Simulation summary

According to r2SCAN+rVV10//rev-vdW-DF2, the surface reaction cyclo[C(CH₂)CHCHCHCH]* → cyclo[C(CH)CHCHCHCH]* + H* over the Si-terminated (210) facet of HfSi (axes b < c < a) (remark: not checked against measurements) has a reaction energy with each species adsorbed separately of 0.44 eV. At the r2SCAN on HSE06 geometries level, a complex of substitutional boron and substitutional selenium (B_Si–Se_Si) in elemental silicon (Si) (charge 0, spin 1/2, about Cs symmetry, nucleus: B with 3 Si at 2.07 Å and 1 Se at 2.38 Å, part of the defect, 4.1 Å from the atom with the most spin) (remark: probably depends on the cell's size) shows a boron-11 quadrupole coupling constant (QCC) of 2.80 MHz and an atomic spin population (Voronoi partitioning) of 0.093 electrons.